{"formula": "TiIr2", "sg": "C2/m", "xc": "hybrid DFT (HSE06)", "formation energy [eV atom⁻¹]": -0.9}
{"formula": "Ti4NiPt", "sg": "P4/nmm", "case": "2 + 2 superlattice", "xc": "DFT-PBEsol", "formation energy [eV atom⁻¹]": -0.5}
{"formula": "Cd₂Zn₂S₂SeTe", "sg": "No. 5", "case": "1 + 1 superlattice", "xc": "WC", "volume per atom [Å3/atom]": 25}
{"formula": "Cu₃YAs₂", "sg": "No. 164", "xc": "SCAN+rVV10", "formation energy [eV atom⁻¹]": -0.6}
{"formula": "Ba4ZnCd", "sg": "P4/nmm", "case": "2 + 2 superlattice", "xc": "DFT (r2SCAN)", "formation energy [eV atom⁻¹]": -0.2}
{"formula": "GaAg₂RuSc₄", "sg": "No. 166", "xc": "SevenNet-0 (machine-learned potential)", "K0 [GPa]": 79}
{"formula": "Si2SnGe", "sg": "P-4m2", "case": "2 + 2 superlattice", "xc": "GFN1-xTB (tight binding)", "G_VRH [GPa]": 29.72, "VRH-averaged elastic modulus E [GPa]": 78.29, "Poisson's ratio (Voigt–Reuss–Hill average)": 0.317, "empirical Vickers hardness estimate [GPa]": 4.487, "polycrystalline P-wave velocity [km/s]": 5.205, "transverse acoustic velocity vT in polycrystalline form [km/s]": 2.693}
{"formula": "BiK₂RbCs₃As", "sg": "No. 156", "case": "1 + 1 superlattice", "xc": "OFR2", "remark": "doubtful: the gap is so narrow that the bands may be crossed or inverted", "calculated band-gap energy [eV]": 0.1}
{"formula": "GaInAl₂Mn₄", "sg": "No. 123", "case": "1 + 1 superlattice", "xc": "rVV10", "orbital moment of the most magnetic element [μB]": 0.024, "Poisson's ratio (Voigt–Reuss–Hill average)": 0.263, "polycrystalline P-wave velocity [km/s]": 5.744, "transverse acoustic velocity vT in polycrystalline form [km/s]": 3.257, "Debye temperature from elastic constants [K]": 444.6}
{"formula": "NiCuO₂", "sg": "No. 47", "case": "1 + 1 superlattice", "xc": "r²SCAN+rVV10", "DOS within ~0.4 eV of EF [states/eV per atom]": 0.464}
{"formula": "AgNiCu₂Co₂", "sg": "No. 8", "case": "2 + 2 superlattice", "xc": "DFT-PBEsol", "net magnetization [μB per atom]": 0.6}
{"formula": "AgCuCs₃I", "sg": "No. 51", "case": "2 + 2 superlattice", "xc": "r²SCAN0", "calculated band-gap energy [eV]": 0.9}
{"formula": "Nb₂LuYO₈", "sg": "No. 2", "case": "2 + 2 superlattice", "xc": "hybrid DFT (HSE06)", "formation energy [eV atom⁻¹]": -3.3}
{"formula": "Ga₂Te₃", "sg": "No. 109", "xc": "PET-OMat-S (machine-learned potential)", "volume per atom [Å3/atom]": 37}
{"formula": "HgZnAs₂P₂", "sg": "No. 160", "case": "2 + 2 superlattice", "xc": "hybrid DFT (HSE06)", "remark": "doubtful: it includes the strain energy of another functional's geometry", "formation energy [eV atom⁻¹]": 0.2}
{"formula": "Ni₅Cu₅Mn₂", "sg": "No. 26", "case": "2 + 2 superlattice", "xc": "DFT (r2SCAN)", "volumetric mass density [g cm⁻³]": 8.700, "avg. NN distance rNN [Å]": 2.464, "unit-cell edge length a [Å]": 4.111, "lattice parameter b [Å]": 5.196, "unit-cell parameter c [Å]": 12.89, "average bond length from Cu to its 12 closest atoms [Å]": 2.539}